{"formula": "NaNi2CoF8", "sg": "Cmmm", "xc": "r2SCAN+U", "me* [m₀]": 6.10}
{"formula": "As2 O7 Pb2", "sg": "C2/m", "xc": "r2SCAN meta-GGA", "me* [m₀]": 0.50}
{"formula": "K3 O8 P2 Sm1", "sg": "P2₁/m", "xc": "r2SCAN meta-GGA", "me* [m₀]": 0.88}
{"formula": "SrCa2PbBr8", "sg": "P2/m", "xc": "r2SCAN+rVV10", "me* [m₀]": 1.10}
{"formula": "Au3 Se4 Ta1", "sg": "P-43m", "xc": "r2SCAN+rVV10", "me* [m₀]": 0.21}
{"formula": "NiH₃IO₆·6H₂O", "sg": "Pc", "xc": "r2SCAN+rVV10", "me* [m₀]": 0.85}
{"formula": "Ba1 Ni1 O5 Yb2", "sg": "Immm", "xc": "r2SCAN+U", "me* [m₀]": 25.00}
{"formula": "Cs3 La2 S6 Tb1", "sg": "C2/m", "xc": "r2SCAN+rVV10", "me* [m₀]": 0.55}
{"formula": "Na3 S4 V1", "sg": "P-42₁c", "xc": "r2SCAN meta-GGA", "me* [m₀]": 3.70}
{"formula": "Cu1 La2 S5 Sb1", "sg": "Cmc2₁", "xc": "r2SCAN meta-GGA", "me* [m₀]": 0.65}
{"formula": "C₃₀H₂₂Cl₆N₆Pd", "sg": "P-1", "xc": "r2SCAN+rVV10", "me* [m₀]": 11.00}
{"formula": "C6 Fe1 K1 Li3 O12", "sg": "C2/c", "xc": "r2SCAN+U", "me* [m₀]": 9.00}
{"formula": "Ba2Ca3Sb4", "sg": "P21/c", "xc": "r2SCAN+rVV10", "me* [m₀]": 2.90}
{"formula": "La2 O4 Sr1", "sg": "Cmcm", "xc": "r2SCAN meta-GGA", "me* [m₀]": 0.89}
{"formula": "Cl2 O6 Te2 Zn3", "sg": "C2/m", "xc": "r2SCAN+rVV10", "me* [m₀]": 0.82}
{"formula": "Ac1 I4 Tl1", "sg": "C2/m", "xc": "r2SCAN+rVV10", "me* [m₀]": 0.82}